SevenNet-l3i5 (machine-learned potential) gives the (010) surface of Hf2TiCN2 [Imm2] (6.8 Å film) a surface energy γ of 1.6 J/m2.
DFT-PBE predicts that a tungsten dopant on a tantalum site (W_Ta) (site 2 of 2) in NiO8Ta2Ti [Imm2] (substitution level 1/6) has an a of 6.680 Å, a unit-cell parameter b of 6.715 Å, a unit cell dimension c of 6.039 Å, a ⟨dNN⟩ (dopant site, 6-fold coordination) of 1.950 Å and a change in cell volume per atom of -0.465 %.